Calculated properties

| crystal | space group | case | theory | defect's donor level by HSE06, below the conduction-band bottom [eV] | defect's acceptor level by HSE06, above the valence-band top [eV] | defect's deepest level by HSE06, from the nearer band edge [eV] | formation energy of interstitial H⁺ at the valence-band top, from H2 gas, by HSE06 [eV] |
|---|---|---|---|---|---|---|---|
| SnS | P213 | interstitial H | the study of a defect in HSE06 (with r²SCAN+rVV10's lattice and size correction) | 0.86 | 1.27 | 0.86 | 0.39 |